{"formula": "rhombohedral RbScIn2Cl6", "sg": "R3", "case": "In-site Pt (Pt_In) (site 2 of 2), substituted fraction x = 1/6", "xc": "LDA", "remark": "doubtful: the moment doesn't fit the electron count, so bands are partly filled on this k-mesh", "net spin moment of the cell [μB]": 0.777, "largest spin moment on one atom [μB]": 0.463}
{"formula": "orthorhombic CaV2O5", "sg": "Pmmn", "case": "vanadium-site Se (Se_V), substituted fraction x = 1/8", "xc": "r²SCAN", "net spin moment of the cell [μB]": 1.003, "largest spin moment on one atom [μB]": 1.019}
{"formula": "monoclinic hafnium trisulfide (HfS3)", "sg": "P2_1/m", "case": "S-site Ru (Ru_S) (site 2 of 3), x_Ru = 16.7%", "xc": "r²SCAN", "remark": "doubtful: the moment doesn't fit the electron count, so bands are partly filled on this k-mesh", "net spin moment of the cell [μB]": 1.196, "largest spin moment on one atom [μB]": 0.929}
{"formula": "AlB2N3", "case": "N-site O (O_N) in a sheet, x_O = 16.7%", "xc": "TASK", "net spin moment of the cell [μB]": 1, "largest spin moment on one atom [μB]": 0.204}
{"formula": "YSc3In3N7", "sg": "Cm", "case": "neutral In vacancy (site 1 of 3), 42-atom cell", "xc": "optB88-vdW", "remark": "doubtful: the moment doesn't fit the electron count, so bands are partly filled on this k-mesh", "net spin moment of the cell [μB]": 0.755, "largest spin moment on one atom [μB]": 0.183}
{"formula": "beta′-molybdenum trioxide", "case": "Mo-site Ge (Ge_Mo) (site 2 of 2), substituted fraction x = 1/8", "xc": "LDA", "net spin moment of the cell [μB]": 2, "largest spin moment on one atom [μB]": 0.693}
{"formula": "monoclinic MgCd4S3Se2", "sg": "Cm", "case": "Cd-site Mn (Mn_Cd) (next to 4 Se), substituted fraction x = 1/12", "xc": "r²SCAN", "net spin moment of the cell [μB]": 5, "largest spin moment on one atom [μB]": 4.411}
{"formula": "orthorhombic SrBi2S4", "sg": "Cmcm", "case": "S-site As (As_S) (next to 4 Bi), x_As = 12.5%", "xc": "OFR2", "net spin moment of the cell [μB]": 1, "largest spin moment on one atom [μB]": 0.349}
{"formula": "triclinic Rb2ZnP2Se6", "sg": "P-1", "case": "Se-site Cl (Cl_Se) (site 5 of 6), substituted fraction x = 1/24", "xc": "LDA", "net spin moment of the cell [μB]": 1, "largest spin moment on one atom [μB]": 0.328}
{"formula": "PbFCl-type BaFI", "case": "I-site S (S_I), x_S = 25%", "xc": "LDA", "net spin moment of the cell [μB]": 1, "largest spin moment on one atom [μB]": 0.750}
{"formula": "SnPt2O6", "case": "neutral vacant Pt site (Va_Pt) in a sheet, 27-atom host supercell", "xc": "LDA", "net spin moment of the cell [μB]": 0.000, "largest spin moment on one atom [μB]": 0.240}
{"formula": "orthorhombic CuCoNiO4", "sg": "Imma", "case": "O-site N (N_O) (next to 1 Co, 1 Cu and 2 Ni), substituted fraction x = 1/16", "xc": "vdW-DF-cx", "net spin moment of the cell [μB]": 0.974, "largest spin moment on one atom [μB]": 0.209}
{"formula": "rhombohedral Na3LaCl6", "sg": "R-3", "case": "neutral vacant Na site (Va_Na) (site 1 of 2), 30-atom host supercell", "xc": "r²SCAN", "net spin moment of the cell [μB]": 1, "largest spin moment on one atom [μB]": 0.151}
{"formula": "wurtzstannite copper zinc germanium sulfide", "case": "Cu-site Co (Co_Cu), x_Co = 25%", "xc": "AM05", "net spin moment of the cell [μB]": 2, "largest spin moment on one atom [μB]": 1.807}
{"formula": "trigonal Ba3ZrFe2O9", "sg": "P-3m1", "case": "O-site S (S_O) (next to 2 Fe), x_S = 3.7%", "xc": "GGA-PBEsol", "remark": "doubtful: the moment doesn't fit the electron count, so bands are partly filled on this k-mesh", "net spin moment of the cell [μB]": 22.65, "largest spin moment on one atom [μB]": 2.974}
{"formula": "monoclinic Mg4Cd4S2AsTe5", "sg": "C2", "case": "two widely spaced dopants", "xc": "r²SCAN", "net spin moment of the cell [μB]": 2, "largest spin moment on one atom [μB]": 0.437, "interaction energy of the pair (negative for attraction) [eV]": -0.013}
{"formula": "h-tungsten trioxide", "sg": "P6_3/mcm", "case": "O-site P (P_O) (next to 1 W), substituted fraction x = 1/18", "xc": "rVV10", "net spin moment of the cell [μB]": 1, "largest spin moment on one atom [μB]": 0.318}
{"formula": "SnSi5N8", "sg": "Pm", "case": "B substituting for Si (site 5 of 5), 1 in 10", "xc": "GGA-PBEsol", "remark": "doubtful: the moment doesn't fit the electron count, so bands are partly filled on this k-mesh", "net spin moment of the cell [μB]": 0.686, "largest spin moment on one atom [μB]": 0.137}
{"formula": "Cs2NbOCl5", "sg": "I4mm", "case": "Se substituting for Cl (site 1 of 2), 1 in 20", "xc": "GGA-PBEsol", "net spin moment of the cell [μB]": 1, "largest spin moment on one atom [μB]": 0.557}
{"formula": "tetragonal AgCd2AlTe4", "sg": "I-42m", "case": "Al-site Co (Co_Al), substituted fraction x = 1/4", "xc": "r2SCAN+rVV10", "net spin moment of the cell [μB]": 2, "largest spin moment on one atom [μB]": 2.180}
{"formula": "α-cristobalite germanium dioxide", "case": "O-site Br (Br_O), substituted fraction x = 1/16", "xc": "SCAN+rVV10", "net spin moment of the cell [μB]": 1, "largest spin moment on one atom [μB]": 0.324}
{"formula": "vacancy-ordered double perovskite rubidium hafnium chloride", "sg": "Fm-3m", "case": "neutral H interstitial defect (H_i), 36-atom host supercell", "xc": "r²SCAN", "net spin moment of the cell [μB]": 1, "largest spin moment on one atom [μB]": 0.264}
{"formula": "brownmillerite dicalcium aluminate", "case": "Al-site Be (Be_Al) (4-fold site), substituted fraction x = 1/8", "xc": "BEEF-vdW", "remark": "doubtful", "net spin moment of the cell [μB]": 0.133, "largest spin moment on one atom [μB]": 0.071}
{"formula": "orthorhombic calcium orthostannate (Ca2SnO4)", "sg": "Pbam", "case": "Ca-site vanadium, substituted fraction x = 1/8", "xc": "TM", "net spin moment of the cell [μB]": 2.937, "largest spin moment on one atom [μB]": 2.492}
{"formula": "monoclinic In7AlP2Sb6", "sg": "Pm", "case": "In-site Ti (Ti_In) (site 3 of 7), substituted fraction x = 1/14", "xc": "r²SCAN", "net spin moment of the cell [μB]": 0.929, "largest spin moment on one atom [μB]": 0.857}
{"formula": "MnFeSi", "sg": "P3m1", "case": "neutral Si vacancy (next to 5 Fe and 3 Mn), 36-atom cell", "xc": "SCAN", "remark": "not the ground state; doubtful: the moment doesn't fit the electron count, so bands are partly filled on this k-mesh", "net spin moment of the cell [μB]": 28.62, "largest spin moment on one atom [μB]": 3.266}
{"formula": "chalcopyrite copper aluminum disulfide", "case": "Cu-site Pt (Pt_Cu), substituted fraction x = 1/8", "xc": "r2SCAN+rVV10", "net spin moment of the cell [μB]": 1, "largest spin moment on one atom [μB]": 0.454}
{"formula": "cubic MnCo4In", "sg": "F-43m", "case": "neutral vacant In site (Va_In), 24-atom host supercell", "xc": "HSE", "remark": "doubtful", "net spin moment of the cell [μB]": 45.07}
{"formula": "orthorhombic Sr3Sn2O7", "sg": "Cmcm", "case": "Sn-site Au (Au_Sn), substituted fraction x = 1/4", "xc": "r²SCAN", "remark": "doubtful", "net spin moment of the cell [μB]": 0.375, "largest spin moment on one atom [μB]": 0.163}
{"formula": "orthorhombic copper metasilicate (CuSiO3)", "sg": "Pmma", "case": "Cu-site Li (Li_Cu), substituted fraction x = 1/8", "xc": "r²SCAN", "remark": "not the ground state", "net spin moment of the cell [μB]": 6, "largest spin moment on one atom [μB]": 0.695}
{"formula": "orthorhombic barium peroxide (BaO2)", "sg": "Cmce", "case": "neutral vacant Ba site (Va_Ba) (site 2 of 2), 24-atom host supercell", "xc": "r²SCAN", "net spin moment of the cell [μB]": 2, "largest spin moment on one atom [μB]": 0.208}
{"formula": "monoclinic AlNbO4", "sg": "C2/m", "case": "Ir substituting for Nb, 16.7% Ir", "xc": "r²SCAN", "net spin moment of the cell [μB]": 2}